DFT results

## Co5 Ge6 Ni1 Zr1 (space group Cmm2, no. 35), under biaxial strain of +2% in the (010) plane, other dimensions fixed
GGA-PBEsol results
remark: doubtful: two programs disagree under PBEsol
E$_{strain}$: 14.38 meV per atom

## NiAs-type ScTe, -1.5% (10-10) biaxial strain
SevenNet-0 (machine-learned potential) results
E$_{strain}$: 2.846 meV per atom
direction-averaged in-plane stress σ$_{ip}$ (positive for tension): -1.187 GPa

## Mo1 Pd9 Ta2 (space group P4/mmm, no. 123), +1.2% (001) biaxial strain
MACE-MPA-0 (machine-learned potential) results
E$_{strain}$: 3.822 meV per atom
direction-averaged in-plane stress σ$_{ip}$ (positive for tension): 3.171 GPa

## Al2 As3 B3 Sb2 (space group Imm2, no. 44), +3% axial strain along [010] at fixed cross-section
PET-OMat-S (machine-learned potential) results
E$_{strain}$: 7.810 meV per atom
uniaxial stress (tension positive): 4.162 GPa

## Al2 In2 Li4 S5 Se3 (space group P1, no. 1), -0.5% (100) biaxial strain
GGA-PBEsol results
E$_{strain}$: 0.343 meV per atom
direction-averaged in-plane stress σ$_{ip}$ (positive for tension): -0.414 GPa

## As1 Ba2 Ge2 P3 (space group C2, no. 5), +1.6% axial strain along [001] at fixed cross-section
PET-OMat-S (machine-learned potential) results
E$_{strain}$: 2.012 meV per atom
uniaxial stress (tension positive): 1.457 GPa

## V2Cr3 (space group I4/mmm), -1% biaxial strain in the (001) plane
PET-OMat-S (machine-learned potential) results
E$_{strain}$: 3.227 meV per atom
direction-averaged in-plane stress σ$_{ip}$ (positive for tension): -4.314 GPa

## Fe1 Mn3 Ti4 (space group I4/mmm, no. 139), ε_[001] = +1.6%, uniaxial
SevenNet-0 (machine-learned potential) results
E$_{strain}$: 3.166 meV per atom
uniaxial stress (tension positive): 4.759 GPa

## Ge1 O8 Sc1 Si1 Ta1 (space group I-4m2, no. 119), under biaxial strain of +2.4% in the (001) plane, other dimensions fixed
PET-MAD-S 1.6 (machine-learned potential) results
E$_{strain}$: 16.80 meV per atom
direction-averaged in-plane stress σ$_{ip}$ (positive for tension): 9.739 GPa

## Ba6 Mo1 O12 W1 (space group R-3, no. 148), +2% (10-10) biaxial strain
GGA-PBEsol results
E$_{strain}$: 5.007 meV per atom
direction-averaged in-plane stress σ$_{ip}$ (positive for tension): 2.364 GPa

## L10 AuCu (space group P4/mmm, no. 123), -3% (100) biaxial strain
rev-vdW-DF2 results
remark: doubtful
E$_{strain}$: 7.888 meV per atom

## Au3 Cu1 (space group Pm-3m, no. 221), +2% (110) biaxial strain
GGA-PBEsol results
E$_{strain}$: 6.772 meV per atom
direction-averaged in-plane stress σ$_{ip}$ (positive for tension): 3.976 GPa

## O9 Pb3 Sn1 Ti1 Zr1 (space group Cm, no. 8), -0.5% (010) biaxial strain
PET-OMAD-S (machine-learned potential) results
E$_{strain}$: 0.420 meV per atom
direction-averaged in-plane stress σ$_{ip}$ (positive for tension): -0.998 GPa

## ordered Sn$_{0.2}$Ge$_{0.8}$Se (space group C2/m, no. 12), ε_[100] = +0.5%, uniaxial
GGA-PBEsol results
E$_{strain}$: 0.115 meV per atom
uniaxial stress (tension positive): 0.373 GPa

## Cu3N (space group Pm-3m), +3.6% shear strain between [001] and [110]
r²SCAN results
E$_{strain}$: 1.112 meV per atom
τ$_{shear}$: 0.730 GPa

## As1 P3 Pd2 Sr1 (space group Imm2, no. 44), -1.6% (010) biaxial strain
PET-OMat-S (machine-learned potential) results
E$_{strain}$: 4.933 meV per atom
direction-averaged in-plane stress σ$_{ip}$ (positive for tension): -2.545 GPa

## As4 Ga3 In5 P4 (space group Cm, no. 8), +1.5% (010) biaxial strain
GGA-PBEsol results
E$_{strain}$: 4.430 meV per atom
direction-averaged in-plane stress σ$_{ip}$ (positive for tension): 1.908 GPa

## 6H-ZnS (space group P6$_3$mc, no. 186), +2% (10-10) biaxial strain
r²SCAN results
E$_{strain}$: 6.542 meV per atom
direction-averaged in-plane stress σ$_{ip}$ (positive for tension): 2.786 GPa

## AgCdHgBSe4 (space group I-4), +3% uniaxial strain along [100]
r²SCAN results
E$_{strain}$: 2.573 meV per atom
uniaxial stress (tension positive): 1.181 GPa

## Pd1 Si1 Te1 (space group Pca2$_1$, no. 29), under biaxial strain of +3% in the (100) plane, other dimensions fixed
r²SCAN results
E$_{strain}$: 24.19 meV per atom
direction-averaged in-plane stress σ$_{ip}$ (positive for tension): 5.752 GPa

## Rh1 Ru1 (space group P-3m1, no. 164), ε_[11-20] = +3%, uniaxial
MACE-MPA-0 (machine-learned potential) results
E$_{strain}$: 16.68 meV per atom
uniaxial stress (tension positive): 12.02 GPa

## Cu2 Mo1 Pt3 (space group P4/mmm, no. 123), -1% (001) biaxial strain
PET-OMAD-S (machine-learned potential) results
E$_{strain}$: 2.188 meV per atom
direction-averaged in-plane stress σ$_{ip}$ (positive for tension): -2.646 GPa

## Ag1 F4 Li3 Sr4 Te4 (space group I-42m, no. 121), ε_[110] = -2%, uniaxial
r²SCAN results
E$_{strain}$: 2.216 meV per atom
uniaxial stress (tension positive): -1.499 GPa

## Zr2TaNbGe2 (space group Immm), +2.4% biaxial strain in the (001) plane
GGA-PBEsol results
E$_{strain}$: 20.47 meV per atom
direction-averaged in-plane stress σ$_{ip}$ (positive for tension): 7.202 GPa